Calculated properties

formula, space group, case, method, result
orthorhombic SrSnO3, Pnma, "gap: G0W0, wavelength: 589, thickness: 500", "an independent-particle absorption spectrum (r2SCAN+rVV10, shifted to G0W0's gap)", calculated absorption onset relative to the band gap 0.52 eV; refractive index n (λ = 589 nm) 1.92; birefringence at a wavelength of 589 nm 0.011
tetragonal SrCu2O2, I4_1/amd, "gap: HSE06, wavelength: 589, thickness: 500", "an independent-particle absorption spectrum (r2SCAN, shifted to HSE06's gap)", calculated absorption onset relative to the band gap 0.01 eV; spread of the absorption onset energy E_onset between polarisations 0.14 eV; α(589 nm) 0.00 per μm; maximum theoretical power conversion efficiency (PCE) of a solar absorber layer 500 nm thick 2.8 %; refractive index n (λ = 589 nm) 2.35; birefringence at a wavelength of 589 nm 0.078
trigonal CsRb2Na3P2, P3m1, "gap: HSE06, wavelength: 589, thickness: 500", "an independent-particle absorption spectrum (r2SCAN, shifted to HSE06's gap)", calculated absorption onset relative to the band gap 0.17 eV; refractive index n (λ = 589 nm) 2.58; birefringence at a wavelength of 589 nm 0.143
orthorhombic Na3AgS2, Ibam, "gap: HSE06, wavelength: 2000, thickness: 500", "an independent-particle absorption spectrum (r2SCAN+rVV10, shifted to HSE06's gap)", calculated absorption onset relative to the band gap 0.50 eV; spread of the absorption onset energy E_onset between polarisations 0.16 eV
hexagonal ScHCl2, P6_3/mmc, "gap: HSE06, wavelength: 589, thickness: 500", "an independent-particle absorption spectrum (r2SCAN+rVV10, shifted to HSE06's gap)", calculated absorption onset relative to the band gap 0.03 eV; spread of the absorption onset energy E_onset between polarisations 0.28 eV; α(589 nm) 0.00 per μm; maximum theoretical power conversion efficiency (PCE) of a solar absorber layer 500 nm thick 0.0 %; refractive index n (λ = 589 nm) 2.18; birefringence at a wavelength of 589 nm 0.196
monoclinic LiCaC2N, Cm, "gap: HSE06, wavelength: 589, thickness: 500", "an independent-particle absorption spectrum (r2SCAN, shifted to HSE06's gap)", calculated absorption onset relative to the band gap 0.30 eV; spread of the absorption onset energy E_onset between polarisations 0.20 eV; α(589 nm) 0.00 per μm; maximum theoretical power conversion efficiency (PCE) of a solar absorber layer 500 nm thick 1.1 %; Abbe number 14.0
Mg2CoO3, Immm, "gap: HSE06, wavelength: 400, thickness: 500", "an independent-particle absorption spectrum (r2SCAN+U, shifted to HSE06's gap)", calculated absorption onset relative to the band gap 0.24 eV; spread of the absorption onset energy E_onset between polarisations 0.40 eV; α(400 nm) 0.00 per μm; maximum theoretical power conversion efficiency (PCE) of a solar absorber layer 500 nm thick 0.0 %; refractive index n (λ = 400 nm) 1.90; birefringence at a wavelength of 400 nm 0.043
ZrS3, P21/m, "gap: own, wavelength: 589, thickness: 500", r2SCAN, calculated absorption onset relative to the band gap 0.43 eV; calculated Kane energy parameter of the lowest vertical band-to-band transition 0.00 eV; refractive index n (λ = 589 nm) 3.28; birefringence at a wavelength of 589 nm 0.870
Cs2CuVS4, Fddd, "gap: HSE06, wavelength: 589, thickness: 500", "an independent-particle absorption spectrum (r2SCAN+rVV10, shifted to HSE06's gap)", calculated absorption onset relative to the band gap 0.37 eV; spread of the absorption onset energy E_onset between polarisations 0.13 eV; α(589 nm) 0.00 per μm; maximum theoretical power conversion efficiency (PCE) of a solar absorber layer 500 nm thick 7.9 %; refractive index n (λ = 589 nm) 2.42; birefringence at a wavelength of 589 nm 0.357
triclinic KLiS2O7, P1, "gap: HSE06, wavelength: 589, thickness: 500", "an independent-particle absorption spectrum (r2SCAN, shifted to HSE06's gap)", calculated absorption onset relative to the band gap 1.19 eV; refractive index n (λ = 589 nm) 1.51; birefringence at a wavelength of 589 nm 0.010
tetragonal Ba3SiO5, I4/mcm, "gap: G0W0, wavelength: 589, thickness: 500", "an independent-particle absorption spectrum (r2SCAN, shifted to G0W0's gap)", calculated absorption onset relative to the band gap 0.53 eV; refractive index n (λ = 589 nm) 1.83; birefringence at a wavelength of 589 nm 0.009
monoclinic PdGeF8, C2, "gap: HSE06, wavelength: 589, thickness: 500", "an independent-particle absorption spectrum (r2SCAN, shifted to HSE06's gap)", calculated absorption onset relative to the band gap 0.43 eV; spread of the absorption onset energy E_onset between polarisations 0.14 eV; α(589 nm) 0.00 per μm; maximum theoretical power conversion efficiency (PCE) of a solar absorber layer 500 nm thick 2.1 %; refractive index n (λ = 589 nm) 1.76; birefringence at a wavelength of 589 nm 0.045
Li5Cr3O8, P1, "gap: HSE06, wavelength: 589, thickness: 500", "an independent-particle absorption spectrum (r2SCAN+U, shifted to HSE06's gap)", calculated absorption onset relative to the band gap 0.00 eV; spread of the absorption onset energy E_onset between polarisations 0.00 eV; α(589 nm) 24.33 per μm; maximum theoretical power conversion efficiency (PCE) of a solar absorber layer 500 nm thick 26.5 %; refractive index n (λ = 589 nm) 2.52; birefringence at a wavelength of 589 nm 0.535
rhombohedral LiLaP2Se6, R3, "gap: HSE06, wavelength: 589, thickness: 500", "an independent-particle absorption spectrum (r2SCAN+D4, shifted to HSE06's gap)", calculated absorption onset relative to the band gap 0.09 eV; spread of the absorption onset energy E_onset between polarisations 0.00 eV; α(589 nm) 0.00 per μm; maximum theoretical power conversion efficiency (PCE) of a solar absorber layer 500 nm thick 5.8 %; Abbe number 8.7
rhombohedral BaPdF6, R-3m, "gap: HSE06, wavelength: 589, thickness: 500", "an independent-particle absorption spectrum (r2SCAN+rVV10, shifted to HSE06's gap)", calculated absorption onset relative to the band gap 0.28 eV; spread of the absorption onset energy E_onset between polarisations 0.02 eV; α(589 nm) 0.00 per μm; maximum theoretical power conversion efficiency (PCE) of a solar absorber layer 500 nm thick 0.0 %; Abbe number 33.3
rhombohedral NaLi2MoF6, R3, "gap: HSE06, wavelength: 589, thickness: 500", "an independent-particle absorption spectrum (r2SCAN+U, shifted to HSE06's gap)", calculated absorption onset relative to the band gap 0.87 eV; α(589 nm) 0.00 per μm; maximum theoretical power conversion efficiency (PCE) of a solar absorber layer 500 nm thick 0.0 %; refractive index n (λ = 589 nm) 1.50; birefringence at a wavelength of 589 nm 0.005; Abbe number 67.2